Simulation summary

With r²SCAN+SOC, we obtain for Y2O2(O2) (C2/m) a valence spin splitting of 0.00 meV, a valence spin splitting coefficient α of 0.00 eV Å, a conduction spin splitting of 0.00 meV and a conduction spin splitting coefficient α of 0.00 eV Å. Calculations on Ca$_3$CrN$_4$ (Pbca, #61) with r²SCAN yield an energy above hull of 0.0 meV/atom, a cohesive energy of 4.79 eV/atom and a density of 3.24 g/cm³. Calculations on La$_4$ZnSn$_3$ (Pmm2, #25) with r²SCAN yield an elastic constant (C44) of 26.2 GPa, an elastic constant (C55) of 20.7 GPa and an elastic constant (C66) of 57.1 GPa. Calculations on MoCr$_7$ (R$\bar{3}$m, #166) with r²SCAN yield a states at the Fermi level per eV per atom of its element (Mo 4d) of 0.12 and a states at the Fermi level per eV per atom of its element (Cr 3d) of 0.11.